Calculated properties

formula & space group & case & theory & relative volume variation [%] \\
\hline
ordered Ga₀.₅Al₀.₅P & P3m1 & at a pressure of 8 GPa & PBEsol & -7.588 \\
211 MAX phase V₂AlC & - & at a pressure of 6 GPa & PBEsol & -2.981 \\
α-Ta2C & P-3m1 & at 9 GPa & PBEsol & -3.032 \\
Sr₂ZnN₂ & I4/mmm & at a pressure of 5 GPa & PBEsol & -5.915 \\
wurtzite BN & - & at a pressure of 8 GPa & PBEsol & -1.974 \\
ordered Ga₀.₅Al₀.₅Sb & P-4m2 & at a pressure of 2 GPa & PBEsol & -3.415 \\
wurtzite MgSe & P63mc & at 4.5 GPa & PBEsol & -7.673 \\
D022 TaAl3 & I4/mmm & at 6 GPa & PBEsol & -3.912 \\
hcp Mg & P63/mmc & at 1 GPa & PBEsol & -2.480 \\
CdAs₂ & I4₁22 & at a pressure of 1.5 GPa & PBEsol & -3.105 \\
hcp Zn & P6₃/mmc & at a pressure of 8 GPa & PBEsol & -7.874 \\
NiAs-type SnCu & P6₃/mmc & at a pressure of 2 GPa & PBEsol & -2.016 \\
cristobalite-like BPO₄ & - & at a pressure of 8 GPa & PBEsol & -11.60 \\
T2-MgAl₂C₂ & - & at a pressure of 2 GPa & PBEsol & -1.425 \\
CaZn2P2 & P-3m1 & at 5 GPa & PBEsol & -5.715 \\
LiBaAs & P-6m2 & at a pressure of 1 GPa & PBEsol & -2.516 \\
A-type La₂O₃ & - & at a pressure of 7.5 GPa & PBEsol & -5.608 \\
Pt₂Si & I4/mmm & at a pressure of 2.5 GPa & r²SCAN & -1.072 \\
OsO₂ & P4₂/mnm & at a pressure of 2.5 GPa & PBEsol & -0.803 \\
wurtzite GeC & P63mc & at 1.5 GPa & PBEsol & -0.768 \\
KLiTe & P4/nmm & at a pressure of 4 GPa & PBEsol & -12.80 \\
CaC2-I & I4/mmm & at 15 GPa & r²SCAN & -16.12 \\
lithium niobite (LiNbO₂) & - & at a pressure of 4 GPa & PBEsol & -2.416 \\
rutile SnO₂ & P4₂/mnm & at a pressure of 4 GPa & PBEsol & -2.008 \\